Calculated properties

We ran G₀W₀@r²SCAN on calcium peroxide (P3_121, #152) (gap: G0W0) and found that its calculated Eg^dir (G0W0, no excitonic effects) is 7.06 eV. We ran G₀W₀@r²SCAN on TmTl3F6 (P2_1/c, #14) (remark: 4f levels left out) and found that its calculated Eg^dir (G0W0, no excitonic effects) is 6.74 eV. When sodium azide (C2/m, #12) (gap: G0W0) is calculated with G₀W₀@r²SCAN, the calculated Eg^dir (G0W0, no excitonic effects) is 8.56 eV. When HfTiSn2O6 (R3) (gap: G0W0) is calculated with G₀W₀@r²SCAN, the calculated Eg^dir (G0W0, no excitonic effects) is 3.59 eV. When SiO4S (Pnma, #62) (gap: G0W0) is calculated with G₀W₀@r²SCAN, the calculated Eg^dir (G0W0, no excitonic effects) is 8.77 eV.